DFT results

r²SCAN run on ZrVC2 (P4/mmm) finished: Debye temperature ΘD from the average sound velocity = 799.5 K
PET-MAD-S 1.6 (machine-learned potential) run on Al3PAsSb (Imm2) finished: Debye temperature ΘD from the average sound velocity = 369.2 K